Computed values

| Formula | Symmetry | Method | Magnetic moment per atom [μB/atom] |
|---|---|---|---|
| Ba8In2Sn | C2/m | r2SCAN | 0.2 |
| monoclinic Pb8MnFe2F24 | P2_1/c, #14 | r²SCAN+U | 0.1 |
| tetragonal Hf5FeRh4 | P4/mmm, #123 | r2SCAN | 0.0 |
| hexagonal Ce2AuSi3 | P-6m2, #187 | r2SCAN | 0.0 |
| monoclinic RbIrHCl6 | Pm, #6 | r²SCAN+rVV10 | 0.0 |
| triclinic CaCo3Si4O12 | P1, #1 | r²SCAN+U | 0.0 |
| tetragonal MnRh4CuAl2 | P4/mmm, #123 | r2SCAN | 0.0 |
| orthorhombic Na3SrEu2Bi3 | Amm2, #38 | r²SCAN+rVV10 | 0.0 |